Computed values

When an isolated sheet of Sb2SeTe2 [#12] (2-layer stack) is calculated with HSE06+D3, the mean distance to the nearest neighbour is 2.903 Å, the height between the outermost atoms is 17.53 Å and the mean spacing of the layers is 10.16 Å.

When BaSr2IrO6 [#12] is calculated with MACE-MPA-0 (machine-learned potential), the formation energy is -2.12 eV/atom.

We ran vdW-DF3-opt1 on La5YC3Se3 [#8] (remark: doubtful: the gap is so narrow that the bands may be crossed or inverted) and found that its calculated band gap is 0.12 eV.

We ran r²SCAN+D3(BJ) on Ca2Pd2Ga [C2/c] and found that its formation energy is -0.80 eV/atom.

When W5Ag [#65] is calculated with r²SCAN+SOC, the density of states within about 0.2 eV of the Fermi level is 0.692 states/eV per atom.

When the (010) surface plane of Ni3AgSn3 [#8] (8.2 Å thin film) is calculated with HSE06, the density of states within about 0.2 eV of the Fermi level is 0.396 states/eV per atom.

When the (11-20) surface plane of Ir7Rh2 [#162] (4.7 Å thin film) is calculated with vdW-DF2, the calculated band gap is 0.00 eV.

When Y_Hf in HfS3 [#11] (1 of 8 replaced) is calculated with r²SCAN+D3(BJ), the lattice constant a is 5.126 Å, the lattice constant b is 3.616 Å, the lattice constant c is 9.063 Å, the mean distance from the doped site to its 8 nearest neighbours is 2.775 Å and the change in volume per atom is 2.213 %.

We ran PBEsol on BaYAg2 [#123] and found that its calculated band gap is 0.00 eV.

When InAlPSb [P2221] is calculated with HSE06, the calculated widest gap near the Fermi level is 0.948 eV and the calculated gap between filled and empty levels is 0.948 eV.

When N_O (site 1 of 3) in SnGa2O4 [#40] (1 of 24 replaced) is calculated with PBEsol, the substitution energy is 4.16 eV.

When TiTa2 [I4/mmm] is calculated with PBEsol, the volume is 17.2 Å³/atom.